1. Gd3RuO6 (Ia-3, No. 206): r2SCAN (remark: the magnetic order is undecided) highest magnetic moment on any atom 6.84 μB, magnetization 0.48 T, energy by which FM order is favored over the best competing order -6 meV per magnetic atom
2. SrMn3O4 (C2/m, No. 12): r²SCAN+U highest magnetic moment on any atom 4.24 μB, magnetization 0.00 T, energy by which FM order is favored over the best competing order -70 meV per magnetic atom
3. LaMn2GeSi (I4mm, No. 107): r2SCAN highest magnetic moment on any atom 3.63 μB, magnetization 0.00 T, absolute spin polarisation at the Fermi level 0.00 %, energy by which FM order is favored over the best competing order -125 meV per magnetic atom
4. Bi2IrO7 (Imma, No. 74): r²SCAN+rVV10 highest magnetic moment on any atom 0.81 μB, magnetization 0.00 T, absolute spin polarisation at the Fermi level 0.00 %, energy by which FM order is favored over the best competing order -97.1 meV per magnetic atom
5. Ti2Co3IrIn2 (P4/nmm, No. 129): r2SCAN highest magnetic moment on any atom 1.41 μB, magnetization 0.11 T, absolute spin polarisation at the Fermi level 32 %, energy by which FM order is favored over the best competing order -23 meV per magnetic atom
6. Ni3IrO5 (Pca21, No. 29): r²SCAN+U highest magnetic moment on any atom 1.66 μB, magnetization 0.00 T, absolute spin polarisation at the Fermi level 0.00 %, energy by which FM order is favored over the best competing order -86 meV per magnetic atom
7. NiWSiO6 (P1, No. 1): r²SCAN+U highest magnetic moment on any atom 1.70 μB, magnetization 0.00 T, energy by which FM order is favored over the best competing order -6 meV per magnetic atom
8. LuZrMnB6 (P6mm, No. 183): r2SCAN highest magnetic moment on any atom 2.98 μB, magnetization 0.37 T, absolute spin polarisation at the Fermi level 25 %, energy by which FM order is favored over the best competing order 4 meV per magnetic atom